{"compound": "YIn3O6", "space_group": "#146", "method": "r2SCAN meta-GGA", "formation energy [eV/atom]": -2.3}
{"compound": "BaMgB2O5", "space_group": "#5", "method": "SevenNet-0+D3(BJ) (machine-learned potential)", "compression modulus [GPa]": 54}
{"compound": "stannite Cu2CdSiTe4", "space_group": "I-42m", "system": "-3% uniaxial strain along [100], other dimensions held", "method": "PET-MAD-S 1.6 (machine-learned potential)", "lowest optical-branch frequency at the BZ center (negative for an imaginary mode) [cm-1]": 41.66}
{"compound": "Ti3Fe6InGa2", "space_group": "Immm", "method": "PET-OMat-S (machine-learned potential)", "formation energy [eV/atom]": -0.2}
{"compound": "Ca6InGaO2", "space_group": "#225", "method": "HSE06 hybrid DFT", "remark": "without LO-TO splitting", "maximum zone-center phonon frequency (no LO-TO splitting) [cm-1]": 333}
{"compound": "Cd3Hg2Se5", "space_group": "#119", "system": "+2% uniaxial strain along [100]", "method": "HSE12", "calculated band gap [eV]": 1.0}
{"compound": "Cd4SSeTe2", "space_group": "Cm", "method": "DFT (PBEsol)", "remark": "doubtful: the gap is so narrow that the bands may be crossed or inverted", "calculated minimum vertical band gap [eV]": 0.077}
{"compound": "La2AsTe", "space_group": "R-3m", "system": "+1% biaxial strain in the (11-20) plane", "method": "r2SCAN meta-GGA", "remark": "without LO-TO splitting", "maximum zone-center phonon frequency (no LO-TO splitting) [cm-1]": 168}
{"compound": "Cd2MgSeTe2", "space_group": "#5", "method": "DFT (PBEsol)", "compression modulus [GPa]": 48}
{"compound": "Mg2CoZnCu2", "space_group": "C2/m", "method": "r²SCAN+rVV10", "calculated band gap [eV]": 0.0}
{"compound": "L12 CrPt3", "space_group": "Pm-3m", "system": "+1.5% biaxial strain in the (001) plane, other dimensions held", "method": "r2SCAN meta-GGA", "magnetic moment per atom [μ_B/atom]": 0.8, "expt.": "unstrained CrPt3 (Cu3Au type, Pm-3m): saturation moment per atom = 0.545 μB (0 K, ordered state)"}
{"compound": "Ga5P3As2", "space_group": "#44", "method": "GFN1-xTB (tight binding)", "isotropic shear modulus μ (Hill approximation) [GPa]": 35.41, "aggregate Young's modulus Y (VRH) [GPa]": 89.68, "Voigt-Reuss-Hill Poisson ratio ν_VRH": 0.267, "Vickers hardness predicted by an empirical model [GPa]": 5.346, "aggregate compressional wave velocity V_P [km/s]": 5.106, "polycrystalline shear wave velocity [km/s]": 2.881}
{"compound": "YLuB2", "space_group": "#2", "method": "DFT (PBEsol)", "compression modulus [GPa]": 74}
{"compound": "Nb3Ni2", "space_group": "#139", "method": "r2SCAN meta-GGA", "mean atomic volume [Å³/atom]": 15}
{"compound": "CrGeS2", "space_group": "#166", "system": "on the lattice of CrSnS2", "method": "HSE06 hybrid DFT", "calculated band gap [eV]": 0.0}
{"compound": "La3AuGa2", "space_group": "#123", "system": "-2.25% biaxial strain in the (001) plane", "method": "DFT (PBEsol)", "remark": "without LO-TO splitting", "maximum zone-center phonon frequency (no LO-TO splitting) [cm-1]": 132}